With PBEsol, we obtain for Ca incorporated on the K sublattice in CsKH$_2$F$_4$ (I422, tetragonal) (1 out of 4) a substitution energy of 0.78 eV.

With optB88-vdW, we obtain for the (110) face of Li$_2$AuGa (F-43m, cubic) (film thickness 8.7 Å) a density of states within about 0.2 eV of the Fermi level of 0.305 states/eV per atom.

Calculations on the (110) surface of rock-salt PbTe (Fm-3m) (13.9 Å film) with PET-OMat-S (machine-learned potential) yield a surface energy of 0.21 J/m².

With LDA, we obtain for a neutral vacant Te site (next to 3 Pb and 3 Sn) in PbCdSnTe$_3$ (P3m1, trigonal) (24-atom host supercell, chemical potentials taken from the elemental phases) (remark: doubtful) a defect formation energy of 1.92 eV.

Calculations on neutral C in an interstitial position in β-tungsten monoboride (Cmcm, orthorhombic) (W-rich limit, 28-atom supercell) with PET-OMAD-S (machine-learned potential) yield a defect formation energy of 4.01 eV.

Calculations on a neutral vacant Mg site in ordered Mg$_{0.75}$Zn$_{0.25}$O (Pm-3m, cubic) (32-atom supercell) with PBE (remark: doubtful: the moment doesn't fit the electron count, so bands are partly filled on this k-mesh) yield a net spin moment of the cell of 1.331 μB and a largest spin moment on one atom of 0.090 μB.

Calculations on the (110) face of body-centered cubic vanadium (film thickness 6.4 Å) with WC yield a calculated band gap of 0.00 eV. When bulk V (Im-3m) is measured, the band gap is 0 eV (a metal, no gap).

Calculations on the (11-20) face of ordered AlP$_{0.6}$As$_{0.4}$ (R3m, rhombohedral) (film thickness 7.9 Å) with HSEsol yield a calculated band gap of 1.88 eV.

With r2SCAN, we obtain for ordered W$_{0.5}$Mo$_{0.5}$N (Pmm2, orthorhombic) a density of states within about 0.4 eV of the Fermi level of 0.523 states/eV per atom.

With PBEsol, we obtain for C substituting for N in Cu2NF (P-4m2) (25% C) a density of states within about 0.4 eV of the Fermi level of 0.312 states/eV per atom.

Calculations on ordered Hf$_{0.75}$Zr$_{0.25}$S$_2$ (P2/m, monoclinic) with rev-vdW-DF2 yield an energy of formation of -1.81 eV per atom.

With PET-OMat-S (machine-learned potential), we obtain for Al incorporated on the Si sublattice (site 4 of 6) in ordered Sn$_{0.25}$Ge$_{0.375}$Si$_{0.375}$ (P1, triclinic) (1 out of 12) a substitution energy of -0.16 eV.

Calculations on the (010) face of titanium dioxide (Pnma, orthorhombic) (film thickness 5.6 Å) with PBEsol yield an electron affinity of 4.35 eV. Experiment gives TiO2 (phase not stated) an electron affinity of 3.9 eV.

With r2SCAN, we obtain for the (010) face of NbMnP (Pnma, orthorhombic) (film thickness 3.6 Å) (remark: doubtful) a work function of 4.32 eV.

With PBE, we obtain for MgZn4SSe4 (Cm) a lattice constant a of 7.010 Å, a lattice constant b of 4.047 Å and a lattice constant c of 16.75 Å.

With r2SCAN, we obtain for N incorporated on the O sublattice (site 1 of 2) in Na$_2$TaNbO$_6$ (R3, rhombohedral) (1 out of 18) a substitution energy of 5.30 eV.